Calculated properties

formula, case, theory, remark, transition level above valence band of 4H-SiC (0/-1) [eV]
near-interface Si vacancy at nitrided SiO2 on the polar faces of 4H-SiC, "5.8 Å into the 4H-SiC from interface 1, the Si face, (0001), of 4H-SiC against nitrided SiO2, at a site bonded to 4 C", HISS, one site in one model; the defect moves or rebonds away from this site; the same calculation in HSE06 missed its lab check, 2.25